{"formula": "CdHgSSe", "sg": "Pm", "case": "Sb on the Cd site (site 1 of 2), 1 in 8", "xc": "HSE", "substitutional energy [eV]": 2.86}
{"formula": "CsRb2IrO4", "sg": "I-4m2", "case": "N substituting for O, 1 in 16", "xc": "HSE", "remark": "doubtful: it includes the strain energy of another functional's geometry", "substitutional energy [eV]": 3.26}
{"formula": "TiWSi", "sg": "Pnma", "case": "Mg on the Ti site, 1 in 8", "xc": "PET-OMAD-S (machine-learned potential)", "substitutional energy [eV]": 1.98}
{"formula": "KLiZnO2", "sg": "C2/m", "case": "Al substituting for Zn, 1 in 6", "xc": "GGA-PBEsol", "substitutional energy [eV]": -2.09}
{"formula": "L12 NbRu3", "sg": "Pm-3m", "case": "Ir substituting for Nb, 1 in 8", "xc": "r2SCAN+rVV10", "remark": "doubtful", "substitutional energy [eV]": 0.97}
{"formula": "scheelite ZrGeO₄", "case": "Ag on the Ge site, 1 in 4", "xc": "HSE", "substitutional energy [eV]": 8.66}
{"formula": "Sr₆SeTe₅", "sg": "C2/m", "case": "Cl on the Te site (site 1 of 3), 1 in 15", "xc": "MACE-MPA-0+D3(BJ) (machine-learned potential)", "substitutional energy [eV]": -0.62}
{"formula": "IrRhCoCu", "sg": "P3m1", "case": "Mn on the Co site, 1 in 9", "xc": "MACE-MPA-0 (machine-learned potential)", "substitutional energy [eV]": -0.55}